rev-vdW-DF2//r²SCAN+rVV10 gives the reaction OH* + Si(nBu)(OH)3 → C4H11O3Si* + H2O (Si(nBu)(OH)3 = butyltrihydroxysilane) on a-SiO2 with a surface OH coverage of 4.1 per nm² (1.45 nm² cell) (remark: r2SCAN+rVV10 missed its lab check on barriers; one patch of a glass that a learned potential made; the reference surface relaxed to a lower form; the slab has a lower form) a transition-state energy (relative to the separated reactants) of 0.01 eV.
rev-vdW-DF2//r²SCAN+rVV10 predicts that the reaction Hf(NMe2)4 → Hf(NMe2)3* + NMe2* (Hf(NMe2)4 = tetrakis(dimethylamido)hafnium) at a full inhibitor layer of butanethiol (bound by BuSH → C4H9* + S* + ½ H2; 2.7 per nm²) on bare W(110) slab (1.48 nm² cell) (remark: not checked against measurements; the inhibitors move aside, over an unknown barrier) has a transition-state energy (relative to the separated reactants) of 0.88 eV, an activation barrier (from the adsorbed state) of 1.65 eV, a shift of the transition-state energy by the inhibitor (inhibited less uninhibited surface, each at its best site) of 3.88 eV and a reaction energy (from the separated reactants to the adsorbed products) of -0.38 eV.
r²SCAN+rVV10 predicts that the reaction [C6H5N]H* + Hf(NMe2)4 → [C6H5N]Hf(NMe2)3* + HNMe2 (Hf(NMe2)4 = tetrakis(dimethylamido)hafnium) at a full inhibitor layer of aniline (bound by aniline + OH* → C6H6N* + H2O; 4.5 per nm²) on a-Al2O3 with a surface OH coverage of 7.2 per nm² (1.11 nm² cell) (remark: not checked against measurements; from a constrained structure, not a true saddle; one patch of a glass that a learned potential made; the slab has a lower form) has a transition-state energy (relative to the separated reactants) of 4.34 eV and an activation barrier (from the adsorbed state) of 5.06 eV.
optB88-vdW//r²SCAN+rVV10 gives the reaction HfCl4 → HfCl3* + Cl* at a full inhibitor layer of pyridine (bound by pyridine → C5H4N* + ½ H2; 4.6 per nm²), less one molecule per cell, on bare Mo(110) (1.54 nm² cell) (remark: not checked against measurements; an unconfirmed saddle; the inhibitors move aside, over an unknown barrier) a transition-state energy (relative to the separated reactants) of -0.80 eV, an activation barrier (from the adsorbed state) of 0.54 eV and a shift of the transition-state energy by the inhibitor (inhibited less uninhibited surface, each at its best site) of 1.96 eV.
rev-vdW-DF2//r²SCAN+rVV10 predicts that the reaction MoCp2H2 → MoH2(C5H5)* + C5H5* (MoCp2H2 = bis(cyclopentadienyl)dihydridomolybdenum) at a full inhibitor layer of acetylacetone (enol) (bound by Hacac → C5H7O2* + ½ H2; 3.4 per nm²), less one molecule per cell, on clean TiN (100) facet (1.78 nm² cell) (remark: not checked against measurements; a structure isn't fully relaxed; from a constrained structure, not a true saddle; its electronic state is in doubt) has a transition-state energy (relative to the separated reactants) of 3.49 eV, an activation barrier (from the adsorbed state) of 3.93 eV and a shift of the transition-state energy by the inhibitor (inhibited less uninhibited surface, each at its best site) of 5.16 eV.
r²SCAN+rVV10 gives the reaction [C4H9O3P]H* + Hf(OtBu)4 → [C4H9O3P]Hf(OtBu)3* + tBuOH (Hf(OtBu)4 = tetrakis(tert-butoxo)hafnium) at a full inhibitor layer of butylphosphonic acid (bound by BuPO3H2 → PC4H10O3* + ½ H2; 5.4 per nm²), less one molecule per cell, on bare Cu(111) (1.48 nm² cell) (remark: not checked against measurements; a higher saddle may lie on the way; an unconfirmed saddle; the reference layer relaxed to a lower form) a transition-state energy (relative to the separated reactants) of 2.18 eV and an activation barrier (from the adsorbed state) of 2.96 eV.
optB88-vdW//r²SCAN+rVV10 predicts that the reaction O-H* + Hf(NMe2)4 → O-Hf(NMe2)3* + HNMe2 (Hf(NMe2)4 = tetrakis(dimethylamido)hafnium) at a full inhibitor layer of ethanol (bound by EtOH + OH* → C2H5O* + H2O; 5.9 per nm²), less one molecule per cell, on a-HfO2 with a surface OH coverage of 6.7 per nm² (1.19 nm² cell) (remark: not checked against measurements; an unconfirmed saddle; one patch of a glass that a learned potential made) has a transition-state energy (relative to the separated reactants) of -0.13 eV, an activation barrier (from the adsorbed state) of 0.97 eV and a shift of the transition-state energy by the inhibitor (inhibited less uninhibited surface, each at its best site) of 1.88 eV.
rev-vdW-DF2//r²SCAN+rVV10 predicts that the reaction Hf(NMe2)4 → C8H23HfN4* + H* (by C-H scission; Hf(NMe2)4 = tetrakis(dimethylamido)hafnium) at a full inhibitor layer of N,N-dimethylaniline (bound by PhNMe2 → C8H10N* + ½ H2; 1.9 per nm²) on bare Ru(0001) slab (1.57 nm² cell) (remark: not checked against measurements; the inhibitors move aside, over an unknown barrier) has a transition-state energy (relative to the separated reactants) of 0.78 eV, an activation barrier (from the adsorbed state) of 1.55 eV, a shift of the transition-state energy by the inhibitor (inhibited less uninhibited surface, each at its best site) of 3.61 eV and a reaction energy (from the separated reactants to the adsorbed products) of 0.31 eV.
optB88-vdW//r²SCAN+rVV10 gives the reaction O-H* + MoCl5 → O-MoCl4* + HCl on β-Si3N4(0001) with 6.0 OH/nm² and 6.0 NH/nm² (1.50 nm² cell) (remark: r2SCAN+rVV10 missed its lab check on barriers; a higher saddle may lie on the way; the slab has a lower form) a transition-state energy (relative to the separated reactants) of -0.02 eV.
rev-vdW-DF2 on r²SCAN+rVV10 geometries predicts that the reaction B-N + H2 → B-H + H-N of one molecule with one B-N bond in a-SiBCN containing 8 at.% H (Si28B24N54C8H10 cell) (mean over 3 typical bonds) (remark: barely checked against measurements; the glass is a bond-switching model; this glass's gap and easiest reactions may be those of defects; probably about 0.2 eV too low, to judge by coupled cluster on molecules; at some sites the attacked bond doesn't fully break) has a transition-state energy (relative to the free gas and the empty glass) of 1.83 eV and an activation barrier (from the molecule's lowest state beside the bond) of 2.00 eV.
rev-vdW-DF2//r²SCAN+rVV10 predicts that the reaction O-H* + MoO2Cl2 → O-MoO2Cl* + HCl at a full inhibitor layer of aniline (bound by aniline + OH* → C6H6N* + H2O; 2.7 per nm²) on model native oxide of Mo: a-MoO3, 4.1 OH nm⁻² (1.46 nm² cell) (remark: not checked against measurements; from a constrained structure, not a true saddle; one patch of a glass that a learned potential made) has a transition-state energy (relative to the separated reactants) of 0.15 eV, an activation barrier (from the adsorbed state) of 0.82 eV and a shift of the transition-state energy by the inhibitor (inhibited less uninhibited surface, each at its best site) of -0.02 eV.
r²SCAN on r²SCAN+rVV10 geometries predicts that the reaction Si-CH3 + HF → Si-F + CH4 of one molecule with one Si-CH3 bond in non-crystalline SiC hydrogenated to 42 at.% H (cell formula Si40C44H60) (at one 1.86 Å bond picked as typical, with the attacked Si bonded to 4 C, and the leaving C to 3 H and 1 Si at angles of 107°, 113° and 114° to the bond) (remark: barely checked against measurements; the glass is a bond-switching model; other bonds change too; probably about 0.2 eV too low, to judge by coupled cluster on molecules) has a transition-state energy (relative to the free gas and the empty glass) of 1.77 eV and an activation barrier (from the molecule's lowest state beside the bond) of 1.72 eV.